Compound; Symmetry; System; Functional; Remark; Result
Mn3WO6; R-3, No. 148; -; derived from displacements and Berry phases for the dielectric response (r2SCAN+U); -; lowest polar vibration 75 cm⁻¹
ThAgSn2; P4/mmm, No. 123; -; DFT (r2SCAN); -; volume 25.3 Å³/atom
Zn3ScMo2O8; P-1, No. 2; -; r2SCAN+U; without LO-TO splitting; highest zone-center phonon frequency 656 cm-1
Cu2MgSnTe4; I-42m, No. 121; temperature: 300, mass of: Te, mass: 79.0; Boltzmann equation in r2SCAN, with Te's mass set to 79; -; "share of the lattice thermal conductivity that is tunnelling between modes at 300 K by the Boltzmann equation in r2SCAN, with one element's mass changed 1.40 %; share of the heat-carrying phonons' scattering that is by four-phonon collisions at 300 K by the Boltzmann equation in r2SCAN, with one element's mass changed 14.4 %; free path beyond which half of the heat is carried at 300 K by the Boltzmann equation in r2SCAN, with one element's mass changed 173.6 nm; lattice thermal conductivity along a at 300 K by the Boltzmann equation in r2SCAN, with one element's mass changed 5.68 W/(m K); lattice thermal conductivity along b at 300 K by the Boltzmann equation in r2SCAN, with one element's mass changed 5.68 W/(m K); lattice thermal conductivity along c at 300 K by the Boltzmann equation in r2SCAN, with one element's mass changed 5.06 W/(m K)"